Calculated properties

formula  space group  case  theory  lowest optical phonon at the zone centre (negative if imaginary) [cm⁻¹]
Ge3Si  P-4m2  -3% biaxial strain in the (100) plane, other dimensions held  GFN1-xTB (tight binding)  49.94
CoPdNi₂  R3m, #160  -  PET-OMat-S (machine-learned potential)  82.30
Zn₂SeTe  R3m, #160  -1% uniaxial strain parallel to [0001]  GGA-PBEsol  44.20
TiTaAl₆  Cmmm, #65  -  PET-OMAD-S (machine-learned potential)  124.0
1T-PdTe₂  -  at a pressure of 4 GPa  PET-MAD-S 1.6 (machine-learned potential)  75.94
CaF2-type CoSi₂  -  (001) in-plane biaxial strain of +2.4%  GGA-PBEsol  309.6
TlAlPAs  P3m1  on the lattice of InAlPAs  PET-OMAD-S (machine-learned potential)  40.69
HgZn  P-6m2  -  PET-OMAD-S (machine-learned potential)  77.13